Simulation summary

Compound; System; Theory; Remark; E − EV of amorphous InGaZnO4 for the vertical 0 → -1 transition [eV]; Reorganisation energy released in charge state -1 after vertical charge transition from 0 [eV]; ΔQ between the relaxed geometries of charge states 0 and -1 [amu^½ Å]
Zn on Si's site near the interface of amorphous SiO2 on amorphous InGaZnO4; 1.0 Å into the amorphous SiO2 from interface 1, at a site bonded to 4 O; HSE06; "one site in one model; a metastable level; not converged with the cell's size; this method missed its lab check; includes rebonding"; 1.99; 1.37; 6.4